Calculated properties

compound	space group	case	functional	remark	result
fluorinated rutile GeO2(110) (5.6 terminal F/nm², 5.6 bridging F/nm²) after replacement of 0.9 O/nm² with 2 F each	-	1.07 nm² cell	rev-vdW-DF2//r²SCAN+rVV10	a rebuilt layer, which a real surface needn't reach; sensitive to the slab's thickness	change in the vacuum level from the unmodified surface, with potentials aligned deep in the slab -0.24 eV
ZrCl4 on an initially clean (110) surface of IrO2	-	coverage 0.83 per nm², reacted: split into ZrCl3 (on Ir and O) and Cl (on Ir), 1 Zr-Cl bond opened	r²SCAN+rVV10	this method missed its lab check; the thin slab distorts; other products may be lower	energy of reactive adsorption from the gas phase, negative for exothermic adsorption -5.98 eV
Li-Ti co-doped h-BN-like GaN (8.33% Li, 16.7% Ti of cation sites), constrained to be planar	-	stress-free, one quasi-random Ga36Ti8Li4N48 cell	r²SCAN+rVV10	not checked against measurements	relative energy (wurtzite phase = 0) 284.6 meV per formula unit
alpha-OSn	-	N at the O position, charge -1, S4 but nearly D2d symmetry	RPBE at r²SCAN's lattice	-	mean N–Sn distance (defect N to 4 Sn neighbours) 2.188 angstrom
α-cristobalite SiO2(101) with 4.9 single silanols per nm²	-	band of the Si-O stretch of OH bonded to Si (mixed with the motion of the slab's own bonds; bend of OH bonded to Hf and Si; 5 modes per cell) at the reacting site after the step O-H* + Hf(OMe)4 → O-Hf(OMe)3* + MeOH, 1.6 nm² cell	r²SCAN+rVV10	the product may have lower forms	mean length of the bonds involved in the stretch 1.617 angstrom; Cartesian IFC between the bonded atoms in the bond direction 28.2 eV/Å²; assigned motion's contribution to the vibrational band 57 %
thermal ALD of Ru on Ru(10-11) from Ru(chd)(CO)3, then O3, then H2	-	doses: 10 Pa for 2 s then 100 Pa for 10 s then 100 Pa for 10 s, with 5 s purges, chd: 1,3-cyclohexadiene	a mean-field microkinetic model on RPBE//rev-vdW-DF2 (worse than guessing on published processes)	this model missed its lab check; the precursor already loosens a ligand as it lands; the model has no sink for the precursor's carbon, so any that stays limits growth; saturation is unsure, as dense layers rebuild the surface; unlimited, CVD-like growth from an endless supply of gas, with solid C favoured	net per-cycle Ru growth at 300 °C 31000 atoms/nm²; net per-cycle Ru growth at 400 °C 690 atoms/nm²
In-Ga-Zn oxide (amorphous, 3:1:2 metal atomic ratio)	-	O atom (bonded to 4 In; 2.36 Å from the defect) at interstitial H (charge +1; as a hydroxyl; nearest metals Ga at 2.3 Å, In at 2.7 Å, In at 2.7 Å, In at 2.9 Å and In at 2.9 Å)	DFT-r2SCAN	not checked against measurements; a learned potential made the glass; includes a lasting rearrangement of the glass; without the cell's charged background, about 0.2 eV higher per unit of positive charge; with the core hole its sign may differ	initial-state chemical shift of the O 1s binding energy from its mean in the defect-free film 0.00 eV; initial-state ΔBE(O 1s) vs. the same atom without the defect 0.21 eV
the reaction Co(iPr-amd)2* → Co(CH3CH(CH3)NC(CH3)NC(CH3)CH3)(iPr-amd)* + H* on Co/Si-terminated CoSi(100) precovered with 2.6 CH3 per nm²	-	1.56 nm² cell, iPr-amd: N,N'-diisopropylacetamidinate	harmonic transition-state theory on optB88-vdW//rev-vdW-DF2	the same calculation in rev-vdW-DF2 missed its lab check on clean surfaces' barriers; the barrier may be far too high, as the path may not begin at the reactant's lowest pose; may be too fast, as any rise to the separated fragments isn't counted	log₁₀ of the reaction probability per gas-surface collision at 300 °C, without blocking by the layer 0.0
perovskite SrHfO3 with 1 Zn for Hf and 2 La for Sr in 8 formula units	-	lowest arrangement found, stress-free, space group P1, pseudocubic axes a ≤ b ≤ c, single domain at 0 K and fixed strain	r²SCAN+rVV10 with PBEsol's Born charges and ε∞	this method missed its lab check	average static dielectric constant 27.3; zero-frequency relative permittivity along a 27.4; b-axis static k value 27.3; static dielectric constant along c 27.3
interstitial carbon near the 4H-SiC(1-100)/SiO2 interface	-	1.0 Å into the amorphous SiO2 from interface 2, bonded to 1 C + 1 O at charge +2, bonded to 1 C + 1 O + 1 Si at charge -2	DFT-HSE06	one site in one model; one charge is only metastable; includes a wider rearrangement of the stack; the defect moves or rebonds away from this site; not converged with the cell's size; this method missed its lab check; includes rebonding	vertical -1 → 0 trap level referenced to the VBM of 4H-SiC 1.92 eV; E_rel (q: -1 → 0, after the vertical transition) 2.05 eV; offset ΔQ of the potential energy minima in the configuration coordinate diagram, 0/-1 12.4 amu^½ Å
amorphous In-Ga-Zn oxide (In:Ga:Zn = 3:2:1)	-	In atom (bonded to 5 O; to 6 O without the defect; 2.45 Å from the defect) at an O vacancy (charge +2; the missing O was bonded to 4 In; nearest metals In at 2.2 Å, In at 2.4 Å, In at 2.5 Å, In at 2.5 Å and In at 3.0 Å)	HSE06 on r²SCAN geometries	such values missed their lab check, which had only other elements; a learned potential made the glass	C_Q (e²qQ/h) of ¹¹⁵In -276 MHz
wurtzite GaN	P6_3mc	Ge at the Ga position complexed with the N self-interstitial, net spin 2 μB at charge +2 and 1 μB at charge +1	DD-r²SCAN	the pair isn't bound at some charges; such values missed their lab check	Franck–Condon energy E_FC in final charge state +2, from the ground-state geometry of initial charge state +1 0.82 eV; S_HR in charge state +2, from the geometry of charge state +1 17; energy of the effective phonon mode at charge +2, 1D configuration coordinate for the +2/+1 transition 45 meV; Franck–Condon energy E_FC in final charge state +1, from the ground-state geometry of initial charge state +2 0.88 eV; S_HR in charge state +1, from the geometry of charge state +2 17; energy of the effective phonon mode at charge +1, 1D configuration coordinate for the +2/+1 transition 48 meV
4H-CSi	-	Cl at the C position complexed with a Si-on-C antisite defect, 4H polytype, charge +2, spin 1/2, on the hexagonal site of C and the quasi-cubic site of C, about Cs symmetry, nucleus: C with 4 Si at 1.87 to 1.90 Å, 4.37 Å from the atom with the most spin, mean of 2 alike	r²SCAN on HSE06 geometries	in a test radical the isotropic part was over 25% off the all-electron value	isotropic HFCC for ¹³C 21.0 MHz; ¹³C anisotropic hyperfine parameter b (A∥ = a + 2b) 1.18 MHz
one HF molecule on a suspended 1H-MoS2 monolayer with a nanopore of one ring, three Mo and three S columns missing	-	-	rev-vdW-DF2 on r²SCAN+rVV10 geometries	r2SCAN+rVV10 missed its lab check on the few such cases measured; the empty sheet may be in a higher spin state; one such state, which may not be the lowest	energy relative to the free gas, dissociated and chemisorbed -2.07 eV
GaAlAs2 in the P-4m2 structure with 6.25% S occupancy of the As sublattice (1.4×10²¹ cm⁻³)	-	ordered alloy, periodic array of neutral dopants, at the undoped r2SCAN lattice, no spin-orbit coupling	TASK on r²SCAN geometries	the same calculation in HSE06 missed its lab check; the sampled k-points may miss some valleys	optical effective mass of the undoped host with the same number of electrons added in a jellium background 0.377 m_0; unscreened plasma energy ħω_p of the undoped host at the same electron density in jellium 2.24 eV
Re	P6_3/mmc	in tension along [0001], other stresses relaxed	DFT-r2SCAN	in r2SCAN the structure is unstable, or nearly so, even before it's strained	volumetric strain at a tensile strain of 1% 0.5 %; volumetric strain at a tensile strain of 2.5% 1.4 %; volumetric strain at a tensile strain of 5% 2.9 %; volumetric strain at a tensile strain of 7.5% 4.5 %; volumetric strain at a tensile strain of 10% 6.1 %; volumetric strain at a tensile strain of 12.5% 7.6 %